* La2MgTiO6 [P21/c], gap: HSE06, wavelength: 589, thickness: 500: r²SCAN+U with independent particles and HSE06's gap spread of the onset of absorption between polarisations 0.15 eV, absorption coefficient at 589 nm 0.00 per μm, limiting solar efficiency of a film 500 nm thick 0.0 %, electronic permittivity by independent particles 4.45, Abbe number 32.8
* Ca3Al2Ge3 [Pnma]: r²SCAN shear modulus 44 GPa, Young's modulus 105 GPa
* rhombohedral Bi₂Te₃: r²SCAN+D4 exfoliation energy 15.6 meV/Å², exfoliation energy without the dispersion term 5.2 meV/Å²
* Ag₂SiO₃ [P2₁2₁2₁]: r²SCAN binding energy of a hydrogen-like donor 113.1 meV, orbital radius of a hydrogen-like donor 7.5 Å, static permittivity that screens a point charge 8.9